How well do first-principles methods describe MoOCl2 (C2/m)?

Density: measured: 3.9 g/cm³ (monoclinic) | calculated: r²SCAN+rVV10 4.01 g/cm³
Formation energy: measured: -126 kcal/mol, or -1.37 eV/atom (formation enthalpy, 298 K) | calculated: HSE -1.347 eV/atom; GGA-PBEsol -1.419 eV/atom; r²SCAN -1.521 eV/atom; PBE0 -1.347 eV/atom; GGA-PBE -1.362 eV/atom; PBE+D3 -1.392 eV/atom; HSEsol -1.394 eV/atom; PBE+U -1.464 eV/atom; r²SCAN+D4 -1.561 eV/atom; r²SCAN+D3 -1.541 eV/atom; LDA -1.627 eV/atom; r²SCAN+U+rVV10 -1.442 eV/atom; HSE06+D3 -1.341 eV/atom; r²SCAN0 -1.497 eV/atom